Simulation summary

Al$_{2}$GaTi$_{2}$Zn in P2/m, #10 by DFT-HSE06 → computed band gap E$_{g}$ 0.00 eV
Al$_{2}$Ni$_{3}$Zn in P4/mmm, #123 by r2SCAN+rVV10 → computed band gap E$_{g}$ 0.00 eV
Pd$_{3}$Sc$_{2}$Zr in P4/mmm, #123, (1 1 0) surface, film 6.8 angstroms in thickness by DFT-r2SCAN → computed band gap E$_{g}$ 0.00 eV
CaMg$_{5}$Se$_{6}$ in C2/m, #12, (0 1 0) surface, film 17.6 angstroms in thickness by DFT-HSE06 → computed band gap E$_{g}$ 1.87 eV
CoRuTa in Imma, #74 by DFT-PBEsol → computed band gap E$_{g}$ 0.00 eV
GeSc$_{2}$Te$_{4}$ in I$\bar{4}$m2, #119, (1 0 0) surface, film 5.8 angstroms in thickness by DFT-HSE06 → computed band gap E$_{g}$ 1.42 eV
Au$_{2}$InSn in Pmmn, #59 by DFT-r2SCAN → computed band gap E$_{g}$ 0.00 eV
AlBInP$_{3}$ in P3m1, #156, (11$\bar{2}$0) surface, film 7.4 angstroms in thickness by DFT-HSE06 → computed band gap E$_{g}$ 1.53 eV
AlCoGe in P4/nmm, #129, (1 0 0) surface, film 5.8 angstroms in thickness by PBEsol+DMFT → computed band gap E$_{g}$ 0.00 eV
HfIr$_{6}$Sc$_{3}$Zr$_{2}$ in Cmmm, #65 by DFT-HSE06 → computed band gap E$_{g}$ 0.00 eV
ε-FeHO$_{2}$ in Pmn2$_{1}$, #31 by DFT-PBEsol → computed band gap E$_{g}$ 0.00 eV
ordered Cd$_{0.25}$Hg$_{0.75}$Se$_{0.5}$Te$_{0.5}$ in R3m, #160 by r2SCAN+SOC → computed band gap E$_{g}$ 0.00 eV
Ca$_{3}$Ga$_{3}$Ni$_{2}$ in C2/m, #12, (0 1 0) surface, film 6.1 angstroms in thickness by DFT-PBEsol → computed band gap E$_{g}$ 0.00 eV
CTi$_{2}$, (100) thin film, ca. 10 Å thick by rev-vdW-DF2 → computed band gap E$_{g}$ 0.00 eV
AlCaZn in Imm2, #44, (1 0 0) surface, film 9.0 angstroms in thickness by DFT-HSE06 → computed band gap E$_{g}$ 0.00 eV
BaF$_{6}$Zr in Cmme, #67 by DFT-PBEsol → computed band gap E$_{g}$ 6.61 eV